- FeCoPtNi (P2/m), Zn substituting for Fe, 25% Zn: DFT (LDA) density of states within about 0.4 eV of the Fermi level 1.039 states/eV per atom, spin polarisation near the Fermi level -41.58 %, net spin moment of the cell 17.54 μB, largest spin moment on one atom 2.767 μB
- xenotime-type lutetium arsenate, P_As, 1 of 8 replaced: DFT-PBEsol lattice constant a 6.937 Å, lattice constant c 6.187 Å, mean distance from the doped site to its 4 nearest neighbours 1.555 Å, change in volume per atom -1.120 %